Simulation summary

PBEsol ΔSCF on r²SCAN+rVV10 geometries gives a surface Zr atom (bonded to 6 O, and to O of the adsorbate; 1.5 Å below the adsorbate-free surface's top heavy atom) beside intact adsorbed tBuCOOH on hydroxylated monoclinic ZrO2(-111), with 4.5 bridging OH per nm² (coverage 0.75 per nm²) (remark: its lab check passed, but had no case like this; at best metastable, as a reacted form is lower; less sure for a transition metal in a compound) a core-level Zr 3d5/2 binding-energy shift (relative to the substrate's own line) of -0.10 eV.